Calculated properties

MnP-type NiSi(010) under a thin melt-quenched Ta layer (layer of 26 atoms per nm², mean of 2 samples, 114 Å² surface cell) was studied in r2SCAN meta-GGA (remark: a learned potential made the layer), where its mean Ni-Ta nearest-neighbour distance for bonds between added atoms and the substrate equals 2.87 angstrom and its mean Si-Ta nearest-neighbour distance for bonds between added atoms and the substrate equals 2.69 angstrom. Within r2SCAN meta-GGA, Si-terminated fluorite NiSi2(111) with one adsorbed Ta atom per cell (cut with its top layer 0.78 Å above the next (Ni) layer, 151 Å² surface cell) is found to have a mean Ni-Ta nearest-neighbour distance for bonds between added atoms and the substrate of 2.75 angstrom and a mean Si-Ta nearest-neighbour distance for bonds between added atoms and the substrate of 2.47 angstrom.